Computed values

* Li₄SrP₂ in R3̄m: r2SCAN+rVV10 density 2.38 g/cm³, energy above competing phases -13 meV/atom, cohesive energy 3.18 eV/atom
* RbDy2CuSe4 in Cmcm: PBE density 6.13 g/cm³, energy above competing phases -14 meV/atom
* Zr₂Fe₃Zn in P6₃/mmc: r2SCAN density 7.63 g/cm³, energy above competing phases 48 meV/atom, cohesive energy 4.67 eV/atom, states at Fermi level 0.36 per eV per atom
* IrPS in Pca2₁: PBE density 9.19 g/cm³, energy above competing phases -182 meV/atom, cohesive energy 5.39 eV/atom [experiment: IrPS (pyrite type): density = 9.4 g/cm³ (298 K, X-ray density)]